Calculated properties

- orthorhombic GdAlO3 (gadolinium aluminate) in Imma: PBEsol+SOC (remark: doubtful) maximum local spin moment 6.745 Bohr magnetons, largest single-atom μ_orb (magnitude) 0.016 Bohr magnetons; vs measured: GdAlO3 (Pnma): ordered moment 6.1 μB (for Gd, below 0.83 of the Néel temperature, neutron diffraction)
- cubic CoSeS in P2_13: r2SCAN meta-GGA formation energy per atom -0.31 eV/atom
- Sc2NO in R-3m, W substituting for Sc, 1 in 26: HSE06 hybrid DFT substitution energy 4.57 eV
- hexagonal Ca2Cu3Zn in P6_3/mmc: MACE-MPA-0 (machine-learned potential) (remark: without LO-TO splitting) top zone-centre optical mode 190 1/cm
- tetragonal SrRu2GeP in I4mm: BEEF-vdW formation energy per atom -0.70 eV/atom
- rutile-type tungsten dioxide(101) surface, film thickness 9.4 Å: DFT (PBEsol) E_vac − E_F 3.89 eV; vs measured: WO2 (P21/c): work function 4.95 eV
- hexagonal Ta4CN3 in P-6m2, As on the N site (AsN) (site 1 of 2), 1/12 substitution: revTPSS density of states N(E) averaged over approximately E_F ± 0.4 eV 0.367 states/eV per atom
- ZrTiSn, (001) film, about 8 Å thick (on the ordered crystal's own axes), with Pb for the outermost Sn: r2SCAN meta-GGA density of states N(E) averaged over approximately E_F ± 0.2 eV 1.328 states/eV per atom
- Cs2AgInCl6 in I4/mmm, Te substituting for Cl, 1 in 18: HSE06 hybrid DFT theoretical largest eigenvalue gap in the neighborhood of the Fermi level 0.825 eV, theoretical electronic gap between occupied and empty levels 0.000 eV, net spin magnetization integrated over the cell 1 Bohr magnetons, maximum local spin moment 0.589 Bohr magnetons
- rhombohedral CoPd2Pt in R3m: SOGGA11 total magnetic moment per atom 0.72 μB per atom
- tetragonal BaPtGa(100) surface in P4/nmm, film thickness 9.3 Å: HSE06 hybrid DFT E_vac − E_F 2.78 eV
- Hf2RuAu6 in C2/m: BLYP density of states N(E) averaged over approximately E_F ± 0.2 eV 0.367 states/eV per atom
- hexagonal MnFe6Ga in P-6m2: MGGAC density of states N(E) averaged over approximately E_F ± 0.4 eV 0.664 states/eV per atom, spin polarisation in the vicinity of the Fermi level -51.68 %, maximum local spin moment 3.838 Bohr magnetons
- KNaGdTaO5 in P4/nmm, (100) surface, 8.5 Å film: r2SCAN meta-GGA E_vac − E_CBM 0.89 eV
- monoclinic Mg4Ge2SnSiN8 in C2: SCAN (remark: doubtful: it includes the strain energy of another functional's geometry) energy of mixing ΔE_mix (reference states: Mg2GeSiN4 and Mg2GeSnN4, both in space group I-4) 26.69 meV per atom
- Cs4Sn2Br3ClI4 in C2/m: PET-OMAD-S+D3(BJ) (machine-learned potential) polycrystalline transverse sound velocity 1.029 km/s, Debye temperature derived from elastic moduli 100.0 K